Simulation summary

r2SCAN meta-GGA run on AlGeP (P3m1), In on the Ge site (next to 1 Al and 3 Ge), substituted fraction x = 1/8 finished: lattice parameter along the a axis = 3.924 angstrom, c = 9.790 angstrom, average distance from the impurity site to the 4 nearest atoms = 2.577 angstrom, atomic volume change ΔΩ/Ω_0 = 2.004 %
DFT (PBEsol) run on HfNi₆Zn (P6̄m2) finished: magnetic moment per atom = 0.04 μ_B/atom
DFT (PBEsol) run on IrCo3Ni2 (P3m1), (11-20) surface, 3.8 Å film finished: surface energy γ = 2.84 J m⁻²
HSE06 hybrid DFT run on TiW (R3), V substituting for Ti (12-fold site), 1 in 16 finished: DOS near E_F (about ±0.4 eV) = 0.625 states/eV per atom
HSE06 hybrid DFT run on CrRaS₂ (P4/nmm), (100) surface plane, t_film = 9.2 Å (remark: doubtful: it includes the strain energy of another functional's geometry) finished: surface energy γ = 0.58 J m⁻²
AM05 run on Au₂Ba₆PtZn (R3), neutral Au vacancy defect (next to 6 Ba and 1 Pt), simulation box of 30 atoms finished: DOS near E_F (about ±0.4 eV) = 0.856 states/eV per atom
MS-B86bl run on Ba₃Ge₂Te₆ (I4/mmm), neutral Te vacancy defect (6-fold site), vs. pure elements, 33 atoms/cell (remark: doubtful: it includes the strain energy of another functional's geometry) finished: energy of formation = 0.40 eV
MACE-MPA-0 (machine-learned potential) run on CuN₂P (I4̄2d), vanadium on the P site, substituted fraction x = 1/10 finished: substitution energy = -0.82 eV